DFT-PBE gives ordered Ge0.25Si0.75 (P2/m, No. 10) (ε_[100] = +1%, uniaxial) a distance from silicon to the furthest atom in its first coordination sphere of 2.455 Å and an average transverse strain of -0.133 %.
DFT-PBEsol gives edgarbaileyite (Hg6O7Si2) (ε_[010] = +0.5%, uniaxial) a distance from silicon to the furthest atom in its first coordination sphere of 1.655 Å.
DFT-PBEsol gives Ti2Ta2Si3Ge (Pmm2) (+3.6% biaxial strain in the (001) plane) a distance from silicon to the furthest atom in its first coordination sphere of 3.056 Å and a perpendicular strain ε⊥ along the (001) normal of -4.333 %.
DFT-PBE gives GeSiTi (F222, No. 22) (ε_[001] = -1.5%, uniaxial) a distance from silicon to the furthest atom in its first coordination sphere of 2.856 Å and an average transverse strain of 0.286 %.
DFT-PBEsol gives Pd2GeSi (Pmn21) a distance from silicon to the furthest atom in its first coordination sphere of 2.859 Å.
DFT-r2SCAN predicts that ordered Sn0.5Si2.5C (Cm, No. 8) (-1.5% (001) biaxial strain) has a distance from silicon to the furthest atom in its first coordination sphere of 2.329 Å and a perpendicular strain ε⊥ along the (001) normal of 0.983 %.
DFT-PBEsol gives Ge2Si6TaTi2V (C2, No. 5) (ε_[010] = -1%, uniaxial) a distance from silicon to the furthest atom in its first coordination sphere of 3.261 Å and an average transverse strain of 0.099 %.
DFT-PBEsol gives ordered Ge0.25Si0.75O2 (C2, No. 5) (P = 12 GPa) a distance from silicon to the furthest atom in its first coordination sphere of 1.625 Å and a ΔV/V0 of -28.04 %.